Compound	Space group	System	Functional	Remark	Result
gas-phase reaction TiCp2(OH)2 → TiCp2(OH) + OH	-	-	a collision-limit estimate on PBE0-D3(BJ)	not checked against measurements	upper-bound log10 k(p→∞) at 200 °C, with k in s⁻¹ -15.2; upper-bound log10 k(p→∞) at 300 °C, with k in s⁻¹ -9.2; upper-bound log10 k(p→∞) at 400 °C, with k in s⁻¹ -5.1
4H-SiC	P63mc	Ti on Si's site next to a vacancy of Si, 4H polytype, charge -3, spin 1/2, on the hexagonal site of Si and the quasi-cubic site of Si, about C1 symmetry, nucleus: Ti with 4 C at 1.85 to 2.19 Å, part of the defect, 4.32 Å from the atom with the most spin	DD-PBE0 on HSE06 geometries	transition-metal guests' couplings missed their lab check	A_iso(⁴⁷Ti) 0.08 MHz; ⁴⁷Ti anisotropic hyperfine coupling b (A∥ = a + 2b) -0.19 MHz
diamond cubic Si	Fd-3m	substitutional Be, charge -1, spin 1/2, about C3v symmetry, nucleus: Be with 4 Si at 2.20 to 2.37 Å, part of the defect, 2.37 Å from the atom with the most spin	HSE06 hybrid DFT	probably depends on the cell's size	p-orbital spin population in the atom's PAW sphere 0.045 electrons
amorphous Si3N4 with 4.3 NH2 and 4.3 NH per 100 Å² of surface	-	bis(tert-butylimido)bis(dimethylamido)molybdenum adsorbed on a full inhibitor layer of acetylacetone (enol) (bound by Hacac + NH2* → C5H7O2* + NH3; 3.4 per nm²), in-plane cell area 1.16 nm²	transition-state theory on HSE06-D3(BJ)//r2SCAN+rVV10	not checked against measurements; crowded by its periodic images; one patch of a glass that a learned potential made; the slab has a lower form; with estimated vibrations	activation energy for molecular desorption from the Arrhenius equation at 250 °C 0.78 eV; log10[k_des,mol (s⁻¹)] at 150 °C 10.4; log10[k_des,mol (s⁻¹)] at 250 °C 12.2
Cl⁻ production by DEA to gas-phase YCl3(NH3) with YCl2(NH3) as the neutral fragment	-	-	PBE0-D3(BJ)//ωB97X-D3(BJ)	not checked against measurements	0 K thermochemical threshold energy 2.08 eV
O interstitial in amorphous In-Ga-Zn-O (In:Ga:Zn = 3:2:1)	-	at a site where it rests at charge 0 as a peroxide ion, with O bonded to Zn at 2.10 Å, In at 2.13 Å, In at 2.37 Å, and O bonded to Ga at 2.08 Å, In at 2.27 Å, In at 2.58 Å	HSE06 (relaxed in HSE06)	a learned potential made the glass; not checked against measurements, and a related check on crystals missed; one site in one model	U_eff -1.10 eV
2H-MoSe2 (P63/mmc) with P on 2.08% of the Se sites (6.7×10²⁰ cm⁻³)	-	bulk layered crystal, periodic array of neutral dopants, at the undoped r2SCAN+rVV10 lattice, no spin-orbit coupling	r2SCAN on r2SCAN+rVV10 geometries	not checked against measurements	doping-induced shift of the lowest sublevel of the split valence band edge -0.470 eV; share of the valence-band-edge spectral weight in the lowest split level 13 %; change in energy with doping of the next-to-lowest level arising from valence band edge splitting 0.123 eV; spectral weight of the second-lowest VBM-derived level 86 %
Si3N4-covered Si(111)	-	N atom (bonded to 1 H at 1.01 Å and 2 Si at 1.70 to 1.75 Å; 4.6 Å into the amorphous Si3N4 from the interface) in a stack	HSE06 ΔSCF	atoms' shifts narrowly missed their lab check; one small model of the interface	ΔBE(N 1s) vs. the amorphous Si3N4 interior mean 0.33 eV